First-principles data

1. tetragonal MoAl intermetallic (No. 123): SCAN volume 15.1 Å3/atom
2. TaMoW8 (P-1): r²SCAN (remark: without LO-TO splitting) ω_max(Γ) 256 1/cm
3. L12 VPd3, +2.25% strain applied along the [111] axis: PET-OMat-S (machine-learned potential) (remark: not the ground state) lowest zone-center optical phonon frequency (negative if imaginary) 119.1 1/cm
4. BaCu2TiTe3Se (P1): rev-vdW-DF2 (remark: doubtful) average electron effective mass 0.97 m0